Relaxed structures from a DFT study of F on O's site next to W on Hf's site in HfZrO4 (Pc); polar orthorhombic phase, Hf and Zr in alternate (001) planes, on the O site with 2 Hf and 1 Zr at a mean 2.11 Å

They can include metastable forms, forms that only their symmetry keeps from distorting, and reference structures, such as a clean host or a free molecule. Many lattices were held, and may come from another functional. Learned potentials proposed many of the starting structures, and made any amorphous part.

A supercell with the defect (1 F, 23 Hf, 95 O, 1 W and 24 Zr atoms, charge -1, net moment 2 μB), relaxed in HSE06:
144
Lattice="-5.2731 -10.1022 5.0861 -5.25 5.0511 -10.1482 5.2808 -5.0511 -10.1641" pbc="T T T"
Zr -0.14 -1.186 -17.76
O -1.371 -4.834 -16.504
O -1.407 0.171 -16.485
O -0.699 -2.191 -15.928
Hf -2.418 -6.202 -15.229
Hf 0.197 -3.883 -15.226
Hf -2.425 -1.191 -15.202
O -1.166 -4.906 -13.985
O -3.845 -0.213 -13.957
O -1.192 0.21 -13.959
O -3.84 -5.482 -13.85
O -4.587 -8.006 -13.356
O -1.892 -7.272 -13.434
O 0.705 -2.879 -13.418
O -1.921 -2.132 -13.4
O -4.669 -2.918 -13.093
Zr -2.788 -8.917 -12.684
Zr -5.435 -6.248 -12.667
Zr -0.152 -6.233 -12.679
Zr -2.828 -3.862 -12.714
Zr 2.496 -3.857 -12.693
Zr -0.155 -1.178 -12.681
Zr -2.784 1.176 -12.68
O -4.04 -10.295 -11.399
O -1.409 -9.937 -11.428
O -4.033 -5.249 -11.354
O 1.244 -5.237 -11.414
O -1.377 -4.887 -11.417
O 3.868 -4.877 -11.422
O -4.046 -0.169 -11.388
O -1.429 0.188 -11.399
O -0.724 -7.256 -10.875
O 1.921 -2.843 -10.893
O -0.708 -2.187 -10.86
O -3.349 2.201 -10.868
O -3.335 -7.915 -10.845
O -5.996 -7.256 -10.831
O -3.328 -2.858 -10.775
O -5.992 -2.162 -10.784
Hf 0.175 -8.935 -10.175
Hf 2.83 -6.232 -10.164
Hf 0.19 -3.866 -10.179
Hf -2.443 -11.284 -10.147
Hf -5.075 -8.925 -10.14
Hf -2.446 -6.213 -10.145
Hf -5.056 -3.857 -10.138
Hf -2.441 -1.184 -10.129
Hf -5.078 1.186 -10.126
O -3.834 -10.298 -8.884
O -1.194 -9.92 -8.928
O -3.81 -5.229 -8.852
O 1.437 -5.237 -8.895
O -6.454 -4.864 -8.882
O -1.174 -4.862 -8.893
O 4.061 -4.884 -8.898
O -3.819 -0.176 -8.872
O -6.462 0.179 -8.889
O -1.167 0.171 -8.88
O -1.911 -12.308 -8.387
O 0.706 -7.902 -8.415
O 3.356 -7.242 -8.379
O 0.711 -2.874 -8.36
O -4.566 -7.915 -8.346
O -7.21 -7.217 -8.312
O -1.895 -7.22 -8.303
O -4.562 -2.882 -8.296
O -7.21 -2.157 -8.304
O -1.924 -2.174 -8.315
O -4.557 2.171 -8.327
Zr -0.105 -6.214 -7.677
Zr -0.165 -11.248 -7.566
Zr -2.786 -8.934 -7.617
Zr 2.462 -8.919 -7.636
Zr -5.422 -6.231 -7.609
Zr -2.781 -3.867 -7.582
Zr 2.479 -3.862 -7.604
Zr -8.063 -3.849 -7.579
Zr -5.421 -1.174 -7.607
Zr -0.133 -1.189 -7.605
Zr -2.777 1.178 -7.593
O -1.559 -10.071 -6.465
O -4.107 -10.25 -6.319
O 1.268 -10.294 -6.32
O -9.31 -5.234 -6.314
O -4.066 -5.228 -6.308
O 1.191 -5.208 -6.344
O -1.421 -4.976 -6.331
O -6.681 -4.864 -6.325
O -4.032 -0.2 -6.321
O -1.402 0.17 -6.327
O 1.891 -7.794 -5.962
O -0.71 -12.325 -5.784
O -3.3 -7.9 -5.785
O -5.972 -7.244 -5.79
O -8.608 -2.87 -5.752
O -3.34 -2.878 -5.762
O 1.906 -2.853 -5.79
O -5.982 -2.183 -5.795
O -0.731 -2.228 -5.808
O -3.352 2.186 -5.796
F -0.633 -7.293 -5.731
Hf 0.186 -13.979 -5.052
Hf -2.431 -11.259 -5.073
Hf -5.088 -8.92 -5.057
Hf -7.715 -6.227 -5.067
Hf -5.11 -3.86 -5.061
Hf 0.174 -3.883 -5.065
Hf -2.449 -1.176 -5.065
Hf -2.526 -6.203 -5.024
W 0.668 -8.944 -4.756
O -3.804 -10.274 -3.804
O -1.136 -9.927 -3.84
O -9.094 -5.266 -3.795
O -3.851 -5.226 -3.806
O -6.465 -4.891 -3.81
O -1.229 -4.856 -3.818
O -3.819 -0.177 -3.805
O -1.186 0.165 -3.815
O -1.936 -12.29 -3.254
O -4.544 -7.915 -3.275
O -7.191 -7.254 -3.277
O -1.955 -7.194 -3.261
O -4.563 -2.875 -3.264
O 0.694 -2.882 -3.273
O -1.93 -2.173 -3.263
Zr -2.744 -8.924 -2.553
Zr -5.434 -6.251 -2.526
Zr -0.196 -6.201 -2.48
Zr -2.799 -3.849 -2.527
Zr -0.151 -1.18 -2.531
O -1.416 -9.92 -1.252
O -4.057 -5.24 -1.258
O -4.043 -10.286 -1.246
O -1.436 -4.86 -1.247
O -3.354 -7.911 -0.715
O -5.998 -7.264 -0.735
O -3.36 -2.855 -0.732
O -0.726 -2.201 -0.724
Hf -2.46 -11.271 0.022
Hf -5.081 -8.916 0.022
Hf -2.478 -6.232 0.024
O -3.84 -10.278 1.281
O -3.861 -5.225 1.272
O -4.577 -7.912 1.82
